Simulation summary

When the [Cu(C2H8N2)(OH)(H2O)2]⁺ cation in water (square pyramidal, doublet, ligand bound by 2 amine N; ligand, in any protonation state: ethylenediamine) is calculated with ωB97M-V/SMD//B3LYP-D4 with no outer waters, the lowest Wiberg bond order from Cu to the ligand's amine N is 0.22, the highest Wiberg bond order from Cu to the ligand's amine N is 0.25, the Wiberg bond order of the Cu–hydroxide bond is 0.32, the minimum Cu–water Wiberg bond order is 0.05 and the maximum copper–water bond order (Wiberg) is 0.14.
We ran PBE0-D3(BJ)//ωB97X-D3(BJ) on TaF(NH2)⁺ formation from gas-phase TaF2(NH2) (e⁻ + TaF2(NH2) → TaF(NH2)⁺ + F + 2e⁻) (remark: not checked against measurements; a ground state's spin is unsure) and found that its thermochemical threshold Eth(0 K) is 13.54 eV.
We ran transition-state theory on rev-vdW-DF2//r²SCAN+rVV10 on the reaction Ru(tmm)(CO)3 → Ru(tmm)(CO)2* + CO* (Ru(tmm)(CO)3 = tricarbonyl(trimethylenemethane)ruthenium) at a full inhibitor layer of methanethiol (bound by MeSH → CH3S* + ½ H2; 6.2 per nm²), less one molecule per cell, on clean (100)-oriented TiN surface (1.78 nm² slab cell, gas phase at 10 Pa) (remark: not checked against measurements; an unconfirmed saddle; other bonds change too; with estimated vibrations) and found that its log10 of the first-order rate constant for reaction of the adsorbed species, in s⁻¹, at 250 °C is -11.4.
We ran HSE06//r²SCAN+rVV10 on the reaction O(surface) + F2(g) → 2 F(surface) + 1/2 O2(g) on F-bearing a-Al2O3 in a rearranged geometry after 1:2 exchange of O for F at 3.6 O sites/nm² (1.11 nm² surface cell) (remark: not checked against measurements; a rebuilt layer, which a real surface needn't reach; one patch of a glass that a learned potential made) and found that its mean energy change of the reaction on going from zero to this coverage is -4.60 eV.
We ran harmonic transition-state theory on optB88-vdW//rev-vdW-DF2 on CHCHCHCHCHCO* dissociation to CCHCHCHCHCO* + H* at the (111) surface of rhodium (remark: the same calculation in rev-vdW-DF2 missed its lab check on barriers) and found that its base-10 logarithm of the forward reaction rate constant in s⁻¹ at 200 °C is 9.9, its base-10 logarithm of the forward reaction rate constant in s⁻¹ at 300 °C is 10.5, its base-10 logarithm of the forward reaction rate constant in s⁻¹ at 400 °C is 10.9 and its common logarithm of the rate constant of the back reaction in s⁻¹ per site, at 300 °C and unit coverages is 8.2.
We ran binary-encounter-Bethe (BEB) theory on Hartree-Fock orbitals with an ωB97M-V threshold on gaseous MgH(tBu) (name: (tert-butyl)hydridomagnesium) (remark: not checked against measurements) and found that its electron-impact ionisation rate coefficient for Maxwellian electrons at kT = 2 eV is 7.1e-16 m³/s, its electron-impact ionisation rate coefficient for Maxwellian electrons at kT = 3 eV is 4.4e-15 m³/s, its electron-impact ionisation rate coefficient for Maxwellian electrons at kT = 5 eV is 2.4e-14 m³/s and its electron-impact ionisation rate coefficient for Maxwellian electrons at kT = 10 eV is 1.1e-13 m³/s.
We ran rev-vdW-DF2 on an ordered monolayer of the phosphonic acid C10H6F17O3P (R-PO(OH)2 → RPO3H* + ½ H2, R = 1H,1H,2H,2H-perfluorodecyl) on bare Ta(110) substrate (remark: this kind of calculation missed its lab check) and found that its molecular areal density of lowest energy per molecule (candidates 2.61, 3.26 and 3.72) is 2.61 molecules/nm².
We ran r²SCAN on a Ga atom (neighbours O at 1.85, 1.89, 1.97 and 2.20 Å; H at 1.71 Å; nearest metal Ga at 2.82 Å; 1.71 Å from the defect) at an O vacancy holding one H (charge +1; as H on metal; the missing O was bonded to 1 In, 1 Ga and 1 Zn; nearest metals Zn at 1.7 Å, Ga at 2.0 Å, In at 2.6 Å, Ga at 3.1 Å and Ga at 3.2 Å) in amorphous mixed oxide of indium, gallium and zinc in the atomic proportions 1:3:2 (remark: not checked against measurements; a learned potential made the glass; without the cell's charged background, about 0.2 eV higher per unit of positive charge; with the core hole its sign may differ) and found that its Ga 1s BE shift (initial state only) vs. mean Ga BE of the defect-free film is 0.68 eV and its Ga 1s binding energy shift in the initial-state approximation, relative to the same atom without the defect is 0.49 eV.
When the aqueous cleavage of the Si-O bond of SiF2-O in the ring SiF2O(SiH2O)2 (a cluster model of strained SiO2) by HF with H3O⁺ (3 further explicit waters, etchant at 1 mol/L, its parts already together, associative path) is calculated with r²SCAN-D4/SMD//B3LYP-D4 (remark: this method missed its lab check), the effective activation Gibbs energy at 25 °C (maximum rise above the lowest preceding minimum, reactants included) is 60.5 kJ/mol and the log10 k (Eyring, per bond, k in s⁻¹, 25 °C, 1 M preassociated etchant) is 2.2.
We ran GGA-PBEsol on θ-CuAl2 with P substituted on Al sites at the (101)[010] symmetric tilt grain boundary (solute concentration at the boundary of 1 atom/0.92 nm²) (remark: not checked against measurements; a lower structure of the clean boundary exists) and found that its energy of the solute at its most stable segregation site minus that on a substitutional site in bulk CuAl2 is -0.21 eV.
We ran transition-state theory on rev-vdW-DF2//r²SCAN+rVV10 (no better than guessing on published processes) on the initial uptake of (1,3-cyclohexadiene)(p-cymene)ruthenium after the inhibitor aniline (100 Pa; a layer with a one-molecule gap in each cell wherever it stays) on bare Ru(0001) surface relative to amorphous SiO2 with 4.1 OH nm⁻² (gas-phase precursor at a pressure of 10 Pa) (remark: this method missed its lab check on sticking probabilities; first steps on ideal surfaces, not a film's selectivity; one patch of a glass that a learned potential made; the limits are for a further step that takes 1 s or no time; the slab has a lower form; this approach missed its lab check on selectivity; uptake on Ru(0001) may be too high; uptake on SiO2 may be too low) and found that its lower limit of log10 r_uptake(Ru(0001)) − log10 r_uptake(SiO2) at 150 °C is 3.1, its lower limit of log10 r_uptake(Ru(0001)) − log10 r_uptake(SiO2) at 250 °C is 3.9, its lower limit of log10 r_uptake(Ru(0001)) − log10 r_uptake(SiO2) at 350 °C is 4.4, its upper limit of log10 of the uptake rate on Ru(0001) over that on SiO2 at 150 °C is 9.8, its upper limit of log10 of the uptake rate on Ru(0001) over that on SiO2 at 250 °C is 11.8 and its upper limit of log10 of the uptake rate on Ru(0001) over that on SiO2 at 350 °C is 12.4.
When (dimethylamino)trimethylsilane adsorbed on wurtzite ZnO(0001) surface hydroxylated with 5.6 OH/nm² at bridging sites (1.08 nm² slab cell, gas phase at 10 Pa) is calculated with transition-state theory on optB88-vdW//r²SCAN+rVV10 (remark: not checked against measurements; includes a rearrangement of the surface; the polar slab has an unscreened field), the log10(equilibrium coverage) of the molecularly adsorbed species at 250 °C, as a fraction of sites and with reactions neglected is -7.2.
When interstitial O in amorphous In-Ga-Zn-O with an In:Ga:Zn atomic ratio of 5:1:6 (at a site where it rests at charge 0 as a peroxide ion, with O bonded to Zn at 2.00 Å, In at 2.18 Å, and O bonded to Zn at 2.05 Å, In at 2.20 Å, In at 2.34 Å, Fermi level at the conduction band minimum, against ½O2) is calculated with r²SCAN (remark: a learned potential made the glass; not checked against measurements, and a related check on crystals missed; one site in one model), the E_f (q = 0) is 0.85 eV.
When the band of the antisymmetric Mo-Cl stretch of Cl bonded to Mo (one mode per cell) at the reacting site after the step O-MoCl4* + H2O → O-MoCl3(OH)* + HCl (earlier: MoCl5 binds at O-H and loses Cl as HCl) on α-cristobalite SiO2(101) surface with 4.9 single silanol groups per nm² (cell area 1.6 nm²) is calculated with GGA-PBEsol (remark: not checked against measurements; the product may have lower forms; less sure, as it couples to atoms that were held), the out-of-plane IR intensity per cell is 5.2 km/mol.
We ran HSE06 at r²SCAN's lattice on a defect pair of H at an interstitial site and a C atom occupying a N lattice site (H_i–C_N) in orthorhombic disilicon dinitride oxide (No. 36) (charge 0, C1 symmetry, local vibrational mode: the only one, mainly a stretch of C-H) and found that its harmonic frequency ω is 3011 cm^-1.
We ran HSE on a Si atom (bonded to 1 O at 1.67 Å and 3 Si at 2.33 to 2.43 Å; 0.6 Å into the Si from the Si/SiO2 interface at the channel's lower face) in a stack of lanthanum-doped HfO2/SiO2 on (001) silicon (remark: one small model of the interface) and found that its IAO atomic charge of silicon in the electronic ground state is 0.57 e.
When the aqueous equilibrium [Cu(H2O)4]⁺ + C3H3N2⁻ ⇌ [Cu(C3H4N2)(OH)] + 3 H2O (ligand, in any protonation state: pyrazole) is calculated with r²SCAN-D4/SMD//B3LYP-D4 with no outer waters (remark: the same calculation in ωB97M-V/SMD missed its lab check; the method's mean absolute error on like measurements is 8.8 log units), the log10 of the association constant at 25 °C is 22.0.
When the breakup of the free RuO(OH)⁻ ion into separated RuO and OH⁻ fragments is calculated with ωB97M-V//ωB97X-D3(BJ) (remark: not checked against measurements; a ground state's spin is unsure), the dissociation energy D_0 is 3.71 eV.
We ran r²SCAN+rVV10 on bare Al(110) following oxygen adsorption, 26.7 × 10¹⁴ cm⁻² O added (0.90 nm² surface cell) (remark: a rebuilt layer, which a real surface needn't reach; from a provisional projection) and found that its average back-bond ICOHP to Al before surface modification (bonds that stay intact, surface Al that receives 3 added O) is -1.75 eV and its post-modification mean ICOHP of surviving Al-Al back bonds at surface Al bonded to 3 added O is -1.47 eV.
When Sr3Ti2O7 (Ruddlesden-Popper) ((001) film at +2% biaxial strain, space group Fmm2, the ideal Ruddlesden-Popper cell's axes a ≤ b) is calculated with r²SCAN+rVV10 (remark: this method missed its lab check; functionals give different space groups; the cell is polar, so this may be a frozen ferroelectric's response; r2SCAN+rVV10 missed a lab check of how strain shifts anatase's soft mode), the soft-mode frequency along the a axis is 85 cm^-1, the soft-mode frequency (E ∥ b) is 85 cm^-1, the soft-mode wavenumber along c is 198 cm^-1, the soft-mode fraction of the ionic dielectric constant along a is 0.42, the soft-mode dielectric strength normalised to the sum over all polar phonons (E ∥ b) is 0.42 and the relative weight of the soft mode in the phonon part of the permittivity (E ∥ c) is 0.27.
When gaseous Zn(tfac)2 (tfac: trifluoroacetylacetonato) is calculated with PBE0-D3(BJ), the dipole moment is 4.16 D, the E_HOMO is -7.52 eV, the calculated HOMO-LUMO energy gap is 5.27 eV, the zero-point vibrational energy is 473.4 kJ/mol, the standard molar entropy S°_m(298 K) is 651 J/(mol K) and the strongest IR band position (harmonic) is 1674 cm^-1.
When lanthanum substituting for aluminum at the 180-degree domain wall on (10-10) in wurtzite AlN (IDB*-type inversion domain wall (zigzag), defect in the 0 charge state, areal defect density 1/93 Å⁻², flat-wall migration) is calculated with LDA on r²SCAN+rVV10 geometries (remark: not checked against measurements), the Eb (wall step through the defect, easier direction) is 3.278 eV, the activation energy for the domain wall to step through the defect (harder direction) is 3.341 eV, the maximum cumulative energy rise as the domain wall passes the defect, easier direction is 3.394 eV, the overall barrier to wall passage through the defect, higher-barrier direction is 3.437 eV and the domain-wall motion barrier without the defect, for the same wall area is 2.976 eV.
We ran B2GP-PLYP-D3(BJ)//ωB97X-D3(BJ) on gaseous Rh(O2CH)3 (name: tris(formato)rhodium) (remark: not checked against measurements) and found that its first vertical ionization energy is 9.53 eV, its first adiabatic ionization energy is 9.43 eV, its vertical first electron affinity is 0.82 eV, its adiabatic EA is 2.48 eV and its anion VDE is 4.18 eV.
We ran DD-r²SCAN on a defect pair of H at an interstitial site and a C atom occupying an O lattice site (H_i–C_O) in monoclinic gallia (global-minimum configuration found for each charge state) (remark: its two charges lie on unlike sites or axes; not checked against measurements) and found that its (+1/+3) defect level above the top of the valence band is 3.02 eV, its dε(+3/+1)/dP, referenced to the VBM is 1 meV/GPa and its d(EC − ET)/dp, +3/+1 level is 43 meV/GPa.